compound, system, theory, remark, result
"free-standing HfO2 slab (parent phase: polar orthorhombic Pca21, orientation: (111), cation layers: 5)", "slab at -1.5% equibiaxial strain, polar axis along [001], coverage of 1 OH⁻ (positive face) and 1 H⁺ (negative face) per 44 Å²", r2SCAN+rVV10, not checked against measurements, mean bond distance to the cations for 2-coordinate OH on the positively polarised face 2.23 angstrom; mean Bader charge on OH bonded to 2 cations at the positive polar face -0.68 e
a free-standing (111) film of 5 cation layers cut from polar orthorhombic (Pca21) ZrO2, "polar axis c, with 4 H2O taken up on each face per 46 Å² cell", r2SCAN+rVV10, not checked against measurements, mean bond length ⟨d⟩ between OH and its 2 cation neighbours on the face with negative bound charge 2.15 angstrom; mean atoms-in-molecules (AIM) charge of OH shared by 2 cations on the negatively poled face -0.69 e; mean Bader charge of H2O bound to no cations (at the polarization's negative face) 0.01 e; mean M–(μ_1-H2O) distance on the P− side 2.30 angstrom; mean atoms-in-molecules (AIM) charge of H2O linked to 1 cation on the negatively poled face 0.00 e
a free-standing (011) film of 8 cation layers cut from polar orthorhombic (Pca21) Hf0.5Zr0.5O2, "polar axis c, Hf and Zr in alternate planes, with 2 H2O taken up on each face per 37 Å² cell", r2SCAN+rVV10, not checked against measurements; it may have no barrier to the lower form; only metastable, mean bond length ⟨d⟩ between OH and its 2 cation neighbours on the face with negative bound charge 2.19 angstrom; mean atoms-in-molecules (AIM) charge of OH shared by 2 cations on the negatively poled face -0.71 e; mean M–(μ_1-H2O) distance on the P− side 2.24 angstrom; mean atoms-in-molecules (AIM) charge of H2O linked to 1 cation on the negatively poled face 0.03 e